Relaxed structures from a DFT study of Al on Zn's site at the threading edge (a-type) dislocation in ZnO (P63mc)

They can include metastable forms and reference structures, such as a clean host or a free molecule. Learned potentials proposed many of the starting structures, and made any amorphous part.

Carriers that the clean core traps (340 O and 340 Zn atoms, charge -1), relaxed in r2SCAN:
680
Lattice="27.3351 0 0 1.646 28.0585 -0.0001 0 0 10.4225" pbc="T T T"
Zn 19.768 11.293 0
Zn 22.877 11.288 0
Zn 21.318 14.104 0.003
Zn 19.81 16.999 0
Zn 10.788 17.711 -0.001
Zn 7.656 17.764 0
Zn 21.328 19.685 0.166
O 9.127 9.228 1.94
O 6.189 9.265 1.933
O 4.57 11.998 1.945
O 10.746 11.973 1.948
O 22.806 17.017 1.945
O 19.833 17.052 1.949
O 25.759 17.334 1.949
O 18.571 20.188 1.947
O 24.064 20.16 1.942
O 19.636 0.176 1.981
O 23.016 0.199 1.979
O 16.257 0.255 1.98
O 26.449 0.328 1.977
O 12.831 0.441 1.98
O 2.569 0.511 1.979
O 9.402 0.631 1.985
O 6.003 0.656 1.984
O 17.96 2.924 1.977
O 21.326 2.893 1.977
O 24.708 2.943 1.975
O 14.576 3.037 1.977
O 0.799 3.078 1.975
O 11.146 3.242 1.982
O 4.255 3.286 1.982
O 7.701 3.454 1.996
O 19.666 5.64 1.973
O 22.995 5.642 1.972
O 16.334 5.714 1.972
O 26.347 5.722 1.971
O 2.408 5.888 1.97
O 12.969 5.864 1.972
O 9.528 6.147 1.985
O 5.873 6.197 1.985
O 21.326 8.441 1.967
O 18.146 8.495 1.967
O 24.511 8.492 1.965
O 15.013 8.641 1.963
O 27.651 8.644 1.961
O 3.354 8.877 1.95
O 11.971 8.852 1.955
O 19.772 11.307 1.964
O 22.873 11.301 1.963
O 25.945 11.449 1.96
O 16.706 11.459 1.962
O 1.62 11.696 1.954
O 13.694 11.687 1.957
O 7.669 12.121 1.951
O 21.318 14.128 1.957
O 24.361 14.243 1.954
O 18.282 14.266 1.956
O 15.288 14.524 1.957
O 27.353 14.518 1.954
O 3.011 14.775 1.954
O 12.297 14.762 1.956
O 6.095 14.923 1.958
O 9.228 14.917 1.959
O 16.875 17.357 1.953
O 1.432 17.571 1.957
O 13.866 17.571 1.959
O 4.517 17.717 1.961
O 10.792 17.715 1.963
O 7.657 17.765 1.964
O 21.338 19.996 2.002
O 15.557 20.367 1.955
O 27.063 20.351 1.952
O 2.854 20.477 1.96
O 6.047 20.547 1.965
O 9.256 20.55 1.966
O 12.439 20.485 1.962
O 21.277 22.736 1.997
O 17.781 22.925 1.98
O 24.779 22.881 1.979
O 14.355 23.132 1.973
O 28.236 23.089 1.971
O 4.292 23.226 1.971
O 10.992 23.249 1.973
O 7.647 23.28 1.973
O 19.594 25.529 1.986
O 22.969 25.505 1.985
O 26.406 25.641 1.979
O 16.162 25.711 1.98
O 2.527 25.825 1.976
O 12.735 25.903 1.979
O 5.95 25.961 1.977
O 9.342 25.988 1.979
Zn 23.053 21.82 2.541
Zn 19.49 21.885 2.548
Zn 16.242 2.138 2.595
Zn 19.635 2.055 2.596
Zn 23.028 2.079 2.595
Zn 26.452 2.21 2.594
Zn 12.816 2.328 2.594
Zn 2.572 2.396 2.594
Zn 9.379 2.527 2.596
Zn 6.013 2.55 2.596
Zn 17.983 4.795 2.597
Zn 21.331 4.763 2.598
Zn 24.688 4.816 2.596
Zn 14.619 4.91 2.595
Zn 0.745 4.951 2.593
Zn 11.198 5.117 2.596
Zn 4.195 5.159 2.597
Zn 7.696 5.36 2.6
Zn 19.721 7.503 2.604
Zn 22.933 7.505 2.603
Zn 16.534 7.569 2.602
Zn 26.128 7.577 2.6
Zn 1.921 7.706 2.596
Zn 13.415 7.69 2.598
Zn 4.929 7.9 2.593
Zn 10.396 7.87 2.595
Zn 18.189 10.348 2.605
Zn 21.322 10.295 2.606
Zn 24.458 10.345 2.604
Zn 15.117 10.495 2.6
Zn 27.539 10.496 2.598
Zn 3.212 10.726 2.588
Zn 12.109 10.704 2.59
Zn 6.151 11.089 2.603
Zn 9.165 11.058 2.606
Zn 22.879 13.145 2.603
Zn 19.755 13.151 2.604
Zn 16.694 13.31 2.597
Zn 25.954 13.298 2.596
Zn 13.702 13.543 2.592
Zn 1.611 13.551 2.59
Zn 4.6 13.838 2.6
Zn 10.712 13.814 2.601
Zn 7.66 13.956 2.609
Zn 21.309 15.957 2.603
Zn 18.245 16.109 2.593
Zn 24.396 16.082 2.592
Zn 15.288 16.382 2.593
Zn 27.353 16.375 2.591
Zn 3.023 16.626 2.599
Zn 12.281 16.614 2.6
Zn 6.1 16.772 2.605
Zn 9.209 16.766 2.606
Zn 22.779 18.836 2.596
Zn 19.868 18.878 2.603
Zn 16.996 19.214 2.589
Zn 25.635 19.189 2.587
Zn 1.329 19.429 2.592
Zn 13.962 19.43 2.594
Zn 4.467 19.577 2.597
Zn 7.652 19.625 2.6
Zn 10.831 19.573 2.598
Zn 16.025 22.192 2.569
Zn 26.549 22.166 2.564
Zn 2.624 22.335 2.581
Zn 12.649 22.343 2.585
Zn 5.981 22.413 2.59
Zn 9.313 22.416 2.592
Zn 21.277 24.621 2.59
Zn 17.836 24.798 2.587
Zn 24.717 24.75 2.586
Zn 14.404 25.007 2.589
Zn 28.176 24.961 2.587
Zn 4.269 25.101 2.591
Zn 11.019 25.123 2.594
Zn 7.652 25.154 2.594
Zn 19.575 27.417 2.593
Zn 22.975 27.392 2.594
Zn 26.407 27.524 2.592
Zn 16.148 27.598 2.592
Zn 2.528 27.707 2.592
Zn 5.963 27.845 2.594
Zn 12.721 27.789 2.593
Zn 9.343 27.87 2.597
Zn 7.646 8.373 2.772
O 4.912 7.9 4.548
O 19.848 18.829 4.545
O 22.787 18.796 4.538
O 19.636 2.071 4.585
O 23.027 2.099 4.583
O 16.243 2.155 4.584
O 26.451 2.235 4.581
O 12.816 2.346 4.586
O 2.571 2.419 4.584
O 9.383 2.529 4.591
O 6.008 2.553 4.591
O 17.985 4.809 4.579
O 21.33 4.779 4.579
O 24.685 4.834 4.577
O 14.623 4.926 4.579
O 0.741 4.971 4.576
O 11.196 5.132 4.585
O 4.198 5.178 4.585
O 7.701 5.322 4.603
O 19.721 7.509 4.571
O 22.931 7.513 4.571
O 16.537 7.573 4.568
O 26.123 7.583 4.566
O 1.914 7.709 4.558
O 13.419 7.691 4.561
O 10.404 7.869 4.553
O 7.636 8.062 4.609
O 18.185 10.344 4.569
O 21.321 10.294 4.57
O 24.461 10.343 4.567
O 15.11 10.486 4.565
O 27.545 10.489 4.563
O 3.218 10.726 4.555
O 12.101 10.7 4.559
O 6.17 11.043 4.551
O 9.143 11.005 4.555
O 19.75 13.141 4.565
O 22.882 13.137 4.564
O 16.68 13.295 4.562
O 25.966 13.286 4.56
O 1.623 13.542 4.56
O 13.688 13.533 4.562
O 4.616 13.817 4.559
O 10.694 13.791 4.562
O 7.659 13.932 4.562
O 21.309 15.938 4.557
O 18.23 16.084 4.554
O 24.407 16.062 4.55
O 15.282 16.37 4.563
O 27.356 16.365 4.56
O 3.031 16.612 4.565
O 12.271 16.598 4.567
O 6.104 16.758 4.568
O 9.205 16.752 4.569
O 17.004 19.204 4.56
O 25.622 19.183 4.556
O 1.326 19.416 4.567
O 13.963 19.416 4.569
O 4.467 19.568 4.571
O 7.651 19.618 4.573
O 10.83 19.564 4.572
O 19.45 21.909 4.59
O 23.105 21.864 4.59
O 16.008 22.193 4.578
O 26.57 22.172 4.575
O 2.631 22.338 4.576
O 12.644 22.344 4.578
O 5.982 22.417 4.578
O 9.312 22.419 4.578
O 21.276 24.604 4.602
O 17.832 24.815 4.588
O 24.722 24.774 4.588
O 14.402 25.021 4.583
O 28.178 24.982 4.581
O 4.269 25.117 4.581
O 11.017 25.135 4.582
O 7.651 25.167 4.582
O 19.575 27.428 4.59
O 22.974 27.404 4.59
O 26.409 27.549 4.584
O 16.146 27.617 4.586
O 2.528 27.732 4.583
O 12.721 27.803 4.586
O 5.961 27.861 4.585
O 9.342 27.883 4.587
Zn 5.926 6.241 5.146
Zn 19.635 0.189 5.203
Zn 23.014 0.214 5.2
Zn 16.257 0.269 5.199
Zn 26.449 0.353 5.198
Zn 2.57 0.536 5.198
Zn 12.83 0.46 5.198
Zn 9.402 0.641 5.199
Zn 6.002 0.667 5.199
Zn 17.959 2.936 5.2
Zn 21.326 2.905 5.2
Zn 24.709 2.959 5.197
Zn 0.802 3.099 5.193
Zn 14.574 3.051 5.195
Zn 4.261 3.309 5.191
Zn 11.142 3.259 5.192
Zn 7.7 3.437 5.195
Zn 19.664 5.643 5.198
Zn 22.997 5.647 5.196
Zn 16.328 5.715 5.191
Zn 26.353 5.726 5.187
Zn 2.429 5.894 5.169
Zn 12.953 5.865 5.175
Zn 9.488 6.171 5.154
Zn 21.326 8.434 5.205
Zn 18.145 8.485 5.204
Zn 24.511 8.483 5.203
Zn 15.014 8.627 5.2
Zn 27.649 8.631 5.198
Zn 11.979 8.843 5.195
Zn 3.341 8.872 5.193
Zn 6.196 9.224 5.203
Zn 9.107 9.179 5.209
Zn 19.768 11.293 5.212
Zn 22.877 11.288 5.211
Zn 16.696 11.443 5.205
Zn 25.954 11.435 5.204
Zn 1.624 11.686 5.196
Zn 13.688 11.675 5.198
Zn 10.732 11.948 5.199
Zn 4.581 11.978 5.197
Zn 7.668 12.103 5.209
Zn 21.318 14.104 5.214
Zn 18.265 14.243 5.207
Zn 24.377 14.223 5.206
Zn 15.275 14.513 5.197
Zn 27.365 14.51 5.196
Zn 12.283 14.747 5.203
Zn 3.023 14.762 5.201
Zn 6.099 14.914 5.209
Zn 9.223 14.908 5.21
Zn 19.81 16.999 5.211
Zn 22.825 16.971 5.209
Zn 25.765 17.335 5.194
Zn 16.867 17.353 5.196
Zn 1.438 17.564 5.204
Zn 13.859 17.562 5.205
Zn 4.519 17.715 5.209
Zn 10.788 17.711 5.211
Zn 7.656 17.764 5.211
Zn 18.579 20.187 5.201
Zn 24.046 20.16 5.198
Zn 15.561 20.367 5.203
Zn 27.056 20.354 5.201
Zn 2.849 20.483 5.206
Zn 12.443 20.489 5.207
Zn 6.045 20.554 5.208
Zn 9.257 20.556 5.209
Zn 21.281 22.699 5.206
Zn 17.78 22.941 5.202
Zn 24.783 22.901 5.202
Zn 14.358 23.147 5.2
Zn 28.233 23.109 5.199
Zn 4.29 23.244 5.201
Zn 7.647 23.296 5.203
Zn 10.995 23.264 5.203
Zn 19.598 25.532 5.202
Zn 22.965 25.509 5.202
Zn 16.162 25.73 5.2
Zn 26.406 25.663 5.2
Zn 2.526 25.85 5.199
Zn 12.736 25.92 5.2
Zn 5.95 25.98 5.2
Zn 9.342 26.004 5.201
Zn 21.329 19.686 5.377
O 6.189 9.265 7.144
O 19.636 0.176 7.193
O 23.016 0.199 7.191
O 16.257 0.255 7.192
O 26.449 0.328 7.188
O 12.831 0.441 7.192
O 2.569 0.511 7.19
O 9.402 0.631 7.196
O 6.003 0.656 7.196
O 17.96 2.924 7.188
O 21.326 2.893 7.188
O 24.709 2.943 7.187
O 14.576 3.037 7.189
O 0.799 3.078 7.187
O 11.146 3.242 7.194
O 4.255 3.286 7.193
O 7.701 3.454 7.208
O 19.666 5.64 7.184
O 22.995 5.642 7.184
O 16.334 5.714 7.184
O 26.347 5.722 7.182
O 2.408 5.888 7.181
O 12.969 5.864 7.184
O 9.528 6.147 7.196
O 5.873 6.197 7.196
O 21.326 8.441 7.179
O 18.146 8.495 7.178
O 24.511 8.492 7.177
O 15.013 8.641 7.175
O 27.651 8.644 7.172
O 3.354 8.877 7.162
O 11.971 8.852 7.166
O 9.127 9.228 7.151
O 19.772 11.307 7.175
O 22.873 11.301 7.174
O 25.945 11.449 7.171
O 16.706 11.459 7.173
O 1.62 11.696 7.166
O 13.694 11.687 7.168
O 4.57 11.998 7.156
O 10.746 11.973 7.16
O 7.669 12.121 7.162
O 21.318 14.128 7.168
O 24.361 14.243 7.165
O 18.282 14.266 7.167
O 15.288 14.524 7.168
O 27.353 14.518 7.165
O 3.011 14.775 7.165
O 12.297 14.763 7.168
O 6.095 14.923 7.17
O 9.228 14.917 7.171
O 22.806 17.018 7.156
O 19.833 17.052 7.161
O 25.759 17.334 7.16
O 16.875 17.357 7.164
O 1.432 17.571 7.168
O 13.866 17.571 7.171
O 4.517 17.717 7.173
O 10.792 17.715 7.174
O 7.657 17.765 7.175
O 21.338 19.997 7.214
O 18.571 20.189 7.159
O 24.064 20.16 7.153
O 15.557 20.367 7.167
O 27.063 20.351 7.163
O 2.854 20.477 7.171
O 6.047 20.547 7.176
O 9.256 20.55 7.177
O 12.439 20.485 7.173
O 21.277 22.736 7.208
O 17.781 22.925 7.191
O 24.779 22.882 7.19
O 14.355 23.132 7.184
O 28.236 23.089 7.182
O 4.292 23.226 7.182
O 10.992 23.249 7.184
O 7.647 23.28 7.184
O 19.594 25.529 7.197
O 22.969 25.506 7.197
O 26.406 25.641 7.19
O 16.162 25.711 7.191
O 2.526 25.825 7.187
O 12.735 25.903 7.19
O 5.95 25.961 7.188
O 9.342 25.988 7.19
Zn 16.242 2.138 7.806
Zn 19.635 2.055 7.807
Zn 23.028 2.079 7.806
Zn 26.452 2.21 7.805
Zn 12.816 2.328 7.805
Zn 2.572 2.396 7.805
Zn 9.379 2.527 7.807
Zn 6.013 2.55 7.807
Zn 17.983 4.795 7.809
Zn 21.331 4.764 7.809
Zn 24.688 4.816 7.807
Zn 14.619 4.91 7.806
Zn 0.745 4.951 7.804
Zn 11.198 5.117 7.808
Zn 4.195 5.159 7.808
Zn 7.696 5.36 7.812
Zn 19.721 7.503 7.815
Zn 22.933 7.505 7.814
Zn 16.534 7.569 7.813
Zn 26.128 7.577 7.811
Zn 1.921 7.706 7.807
Zn 13.415 7.69 7.809
Zn 4.929 7.9 7.804
Zn 10.396 7.87 7.807
Zn 18.189 10.348 7.816
Zn 21.322 10.295 7.817
Zn 24.458 10.345 7.815
Zn 15.117 10.495 7.811
Zn 27.539 10.496 7.809
Zn 3.212 10.726 7.799
Zn 12.109 10.704 7.802
Zn 6.151 11.089 7.814
Zn 9.165 11.058 7.817
Zn 22.878 13.145 7.814
Zn 19.755 13.151 7.815
Zn 16.694 13.31 7.808
Zn 25.954 13.298 7.807
Zn 13.702 13.543 7.803
Zn 1.611 13.551 7.801
Zn 4.6 13.838 7.812
Zn 10.712 13.814 7.812
Zn 7.66 13.956 7.82
Zn 21.309 15.957 7.814
Zn 18.245 16.109 7.805
Zn 24.396 16.082 7.803
Zn 15.288 16.382 7.804
Zn 27.353 16.375 7.802
Zn 3.023 16.626 7.81
Zn 12.281 16.614 7.811
Zn 6.1 16.772 7.816
Zn 9.21 16.766 7.817
Zn 22.78 18.837 7.808
Zn 19.868 18.878 7.814
Zn 16.997 19.214 7.8
Zn 25.634 19.189 7.798
Zn 1.328 19.429 7.803
Zn 13.962 19.43 7.805
Zn 4.467 19.577 7.808
Zn 7.652 19.625 7.811
Zn 10.831 19.573 7.809
Zn 23.053 21.82 7.752
Zn 19.49 21.885 7.759
Zn 16.025 22.192 7.78
Zn 26.549 22.166 7.775
Zn 2.624 22.335 7.792
Zn 12.649 22.343 7.796
Zn 5.981 22.413 7.802
Zn 9.313 22.416 7.803
Zn 21.277 24.621 7.801
Zn 17.836 24.798 7.798
Zn 24.717 24.751 7.797
Zn 14.404 25.007 7.801
Zn 28.176 24.961 7.799
Zn 4.269 25.101 7.802
Zn 11.019 25.123 7.805
Zn 7.652 25.154 7.806
Zn 19.575 27.417 7.805
Zn 22.975 27.392 7.805
Zn 26.407 27.524 7.804
Zn 16.148 27.598 7.803
Zn 2.528 27.707 7.803
Zn 5.963 27.845 7.805
Zn 12.721 27.789 7.805
Zn 9.343 27.87 7.808
Zn 7.646 8.373 7.983
O 22.787 18.795 9.749
O 19.636 2.071 9.796
O 23.027 2.099 9.794
O 16.243 2.155 9.796
O 26.451 2.235 9.793
O 12.816 2.346 9.797
O 2.571 2.419 9.796
O 9.383 2.529 9.803
O 6.008 2.553 9.802
O 17.985 4.809 9.79
O 21.33 4.779 9.79
O 24.685 4.834 9.788
O 14.623 4.926 9.79
O 0.741 4.971 9.788
O 11.196 5.132 9.797
O 4.198 5.178 9.796
O 7.701 5.322 9.814
O 19.721 7.509 9.783
O 22.931 7.513 9.782
O 16.537 7.573 9.779
O 26.123 7.583 9.777
O 1.914 7.709 9.769
O 13.419 7.691 9.773
O 4.912 7.9 9.759
O 10.404 7.869 9.765
O 7.636 8.062 9.82
O 18.185 10.344 9.78
O 21.321 10.294 9.781
O 24.461 10.343 9.779
O 15.11 10.486 9.776
O 27.545 10.489 9.774
O 3.218 10.726 9.766
O 12.101 10.7 9.77
O 6.17 11.043 9.762
O 9.143 11.005 9.767
O 19.75 13.141 9.776
O 22.882 13.137 9.775
O 16.68 13.295 9.773
O 25.966 13.286 9.771
O 1.623 13.542 9.771
O 13.688 13.533 9.774
O 4.616 13.817 9.771
O 10.694 13.791 9.773
O 7.659 13.932 9.774
O 21.309 15.938 9.768
O 18.23 16.084 9.765
O 24.407 16.062 9.762
O 15.282 16.37 9.774
O 27.356 16.365 9.771
O 3.031 16.612 9.776
O 12.271 16.598 9.778
O 6.104 16.758 9.779
O 9.205 16.752 9.78
O 19.848 18.829 9.756
O 17.004 19.204 9.771
O 25.622 19.183 9.767
O 1.326 19.416 9.778
O 13.963 19.416 9.78
O 4.467 19.568 9.782
O 7.651 19.618 9.784
O 10.83 19.564 9.783
O 19.45 21.909 9.802
O 23.105 21.864 9.802
O 16.008 22.193 9.789
O 26.57 22.172 9.786
O 2.631 22.338 9.787
O 12.644 22.344 9.789
O 5.982 22.417 9.789
O 9.312 22.419 9.79
O 21.276 24.604 9.814
O 17.832 24.816 9.799
O 24.722 24.774 9.799
O 14.402 25.021 9.794
O 28.178 24.982 9.792
O 4.269 25.117 9.792
O 11.017 25.135 9.794
O 7.651 25.167 9.793
O 19.575 27.428 9.802
O 22.975 27.403 9.801
O 26.409 27.549 9.796
O 16.146 27.617 9.797
O 2.529 27.732 9.794
O 12.721 27.803 9.797
O 5.961 27.861 9.796
O 9.342 27.883 9.798
Zn 19.635 0.189 10.414
Zn 23.014 0.214 10.411
Zn 16.257 0.269 10.41
Zn 26.449 0.353 10.409
Zn 2.57 0.536 10.409
Zn 12.83 0.46 10.409
Zn 9.402 0.641 10.41
Zn 6.002 0.667 10.41
Zn 17.959 2.936 10.411
Zn 21.326 2.905 10.412
Zn 24.709 2.959 10.408
Zn 0.802 3.099 10.404
Zn 14.574 3.051 10.406
Zn 4.261 3.309 10.403
Zn 11.142 3.259 10.404
Zn 7.7 3.437 10.406
Zn 19.664 5.643 10.409
Zn 22.997 5.647 10.408
Zn 16.328 5.715 10.402
Zn 26.353 5.726 10.398
Zn 2.429 5.894 10.381
Zn 12.953 5.865 10.386
Zn 5.926 6.241 10.358
Zn 9.488 6.171 10.365
Zn 21.326 8.434 10.417
Zn 18.145 8.485 10.415
Zn 24.511 8.483 10.414
Zn 15.014 8.627 10.411
Zn 27.649 8.631 10.409
Zn 11.979 8.843 10.407
Zn 3.341 8.872 10.404
Zn 6.196 9.224 10.414
Zn 9.107 9.179 10.42
Zn 16.696 11.443 10.417
Zn 25.954 11.435 10.416
Zn 1.624 11.686 10.408
Zn 13.688 11.675 10.41
Zn 10.732 11.948 10.411
Zn 4.581 11.978 10.409
Zn 7.668 12.103 10.42
Zn 18.265 14.243 10.418
Zn 24.377 14.223 10.417
Zn 15.275 14.514 10.409
Zn 27.365 14.51 10.407
Zn 12.283 14.747 10.414
Zn 3.023 14.762 10.412
Zn 6.099 14.914 10.42
Zn 9.223 14.908 10.421
Zn 22.825 16.971 10.42
Zn 25.765 17.335 10.405
Zn 16.867 17.353 10.407
Zn 1.438 17.564 10.415
Zn 13.859 17.562 10.416
Zn 4.519 17.715 10.42
Zn 18.579 20.187 10.412
Zn 24.046 20.16 10.41
Zn 15.561 20.367 10.414
Zn 27.056 20.354 10.412
Zn 2.849 20.483 10.417
Zn 12.443 20.489 10.418
Zn 6.045 20.554 10.419
Zn 9.257 20.556 10.42
Zn 21.281 22.699 10.418
Zn 17.78 22.941 10.413
Zn 24.783 22.901 10.414
Zn 14.358 23.147 10.411
Zn 28.233 23.109 10.41
Zn 4.29 23.244 10.413
Zn 7.647 23.296 10.414
Zn 10.995 23.264 10.414
Zn 19.598 25.532 10.413
Zn 22.965 25.509 10.413
Zn 16.162 25.73 10.411
Zn 26.406 25.663 10.411
Zn 2.526 25.85 10.411
Zn 12.736 25.92 10.411
Zn 5.95 25.98 10.412
Zn 9.342 26.004 10.413
